Calculations on CoPd3 (space group Pm-3m) with DFT (r2SCAN) yield an atomic volume of 14 Å³/atom.
With r2SCAN+rVV10, we obtain for PbGe(BO₃)₂ (space group R3̄) an atomic volume of 11 Å³/atom.